DFT results

Within rSCAN, VMnGa2 (F-43m) (on the lattice of VMnAl2) (remark: doubtful) is found to have a max. atomic spin moment m_s of 2.733 μB.
Within PET-OMat-S (machine-learned potential), Pd₂CuAl (No. 65) (remark: without LO-TO splitting) is found to have a maximum zone-center phonon frequency (no LO-TO splitting) of 259 cm-1.
NbMo3S8 (R3m) was studied in rVV10, where its ΔH_f equals -1.02 eV atom⁻¹.
LiLuNiSn (No. 216) ((001) in-plane biaxial strain of -1%) was studied in DFT (PBEsol), where its lowest zone-center optical phonon frequency (negative if imaginary) equals 145.8 cm-1.
Within DFT (r2SCAN), Si₆C₃Sn₂Ge (No. 42) is found to have a ΔH_f of 0.38 eV atom⁻¹.
Within hybrid DFT (HSE06), La₂GaAl₂Ge (No. 187) ((0001) in-plane biaxial strain of -0.5%) is found to have a computed bandgap of 0.00 eV.
Li4SrAs2 (R-3m) (on the lattice of Li4SrP2) was studied in SCAN0, where its computed bandgap equals 2.30 eV.
Within PET-MAD-S 1.6 (machine-learned potential), TaNb₃V₄Al₄ (No. 25) ((001) in-plane biaxial strain of -0.5%) (remark: without LO-TO splitting) is found to have a maximum zone-center phonon frequency (no LO-TO splitting) of 521 cm-1.
GaBNAs (No. 38) (cell parameters taken from AlBNAs) was studied in vdW-DF, where its computed smallest direct gap equals 1.867 eV.
vanadium monoselenide (VSe) (No. 194) (+2% axial strain in the [0001] direction) was studied in hybrid DFT (HSE06) (remark: not the ground state), where its magnetic moment equals 1.50 μB/atom.
SrCaI₄ (No. 10) was studied in HISS+SOC, where its computed smallest direct gap equals 4.798 eV.
Ta₄AlW₅ (No. 123) ((001) in-plane biaxial strain of +1%) was studied in SevenNet-0 (machine-learned potential), where its lowest zone-center optical phonon frequency (negative if imaginary) equals 40.62 cm-1.
BaB2PbO6 (R-3) (+3% biaxial strain in the (10-10) plane, other dimensions held) was studied in DD-r2SCANH, where its computed bandgap equals 4.37 eV.
Within DFT (PBEsol), BeO2 (Pa-3) is found to have a CBM effective mass of 1.69 m_e.
ZnCd3S4 (P63mc) was studied in DFT (PBEsol), where its largest normal-mode wavenumber at the simulation cell's Brillouin-zone center equals 312.8 cm-1 and its E_mix (ref. CdS and ZnS, both P63mc) equals 6.414 meV/atom.
In the lab, unstrained Mn3ZnC (perovskite, Pm-3m) shows a saturation moment per atom of 0.948 μB (ferromagnetic, per Mn atom). Mn₃ZnC (No. 221) ((110) in-plane biaxial strain of -1.2%) was studied in hybrid DFT (HSE06), where its magnetic moment equals 2.20 μB/atom.
Within DFT (r2SCAN), Cs₅HBrF₃ (No. 8) is found to have a density ρ of 4.132 g cm⁻³, a mean nearest-neighbour distance of 3.025 Å, a lattice parameter a of 14.51 Å, a lattice constant b of 4.436 Å, a cell parameter along the c axis of 11.39 Å and a lattice parameter β (conventional cell) of 118.4 °.
Pt2Co5NiGe4 (Fmm2) was studied in DFT (PBEsol), where its magnetic moment equals 0.33 μB/atom.
Within PET-OMat-S (machine-learned potential), GaB₃P₃Sb (No. 8) is found to have a Voigt–Reuss–Hill shear modulus of 81.90 GPa, a VRH Young's modulus of 198.3 GPa, a Poisson's ratio (Hill) of 0.211, an empirically estimated Vickers hardness of 12.37 GPa, a longitudinal sound speed in the polycrystalline material of 7.233 km/s and a transverse acoustic velocity v_T in polycrystalline form of 4.379 km/s.
As measured, unstrained ZnS (β, F-43m) has a band gap of 3.6 eV (0 K). zinc sulphide (ZnS) (No. 186) ((0001) in-plane biaxial strain of +2%) was studied in DFT (LDA), where its computed smallest direct gap equals 1.645 eV.
Within DFT (r2SCAN), Ir₄In₄AlB (No. 12) is found to have a ΔH_f of -0.40 eV atom⁻¹.
CaPbWO₆ (No. 149) was studied in DFT (PBEsol), where its volume equals 13.9 Å3/atom.
Re₂As₃P₅ (No. 1) was studied in HISS, where its computed bandgap equals 0.75 eV.
Pd₃Ag (No. 221) ((001) in-plane biaxial strain of -0.75%) was studied in MN12-SX (remark: doubtful), where its average Fermi velocity equals 6.040 10⁵ m/s.